Simulation summary

compound; space group; system; theory; remark; result
amorphous In-Ga oxide (In:Ga = 2:1); -; "O atom (bonded to 1 In and 2 Ga; 2.74 Å from the defect) at interstitial H (charge -1; as H on metal; nearest metals Ga at 1.8 Å, In at 1.9 Å, Ga at 2.5 Å, Ga at 2.9 Å and Ga at 3.1 Å)"; r2SCAN; "not checked against measurements; a learned potential made the glass; usually not the lowest form at this charge; without the cell's charged background, about 0.2 eV higher per unit of positive charge; with the core hole its sign may differ"; "initial-state contribution to the O 1s binding energy shift from the average over O atoms in the defect-free film -0.01 eV; O 1s binding energy shift in the initial-state approximation, relative to the same atom without the defect -0.08 eV"
HfC; Fm-3m; Ta on Hf's site; r2SCAN; -; "QTAIM atomic charge q(Ta) 2.08 e; μ(Ta) 0 μ_B; trace of the relaxation volume tensor -3.4 Å3; closest Ta-C contact 2.27 Å"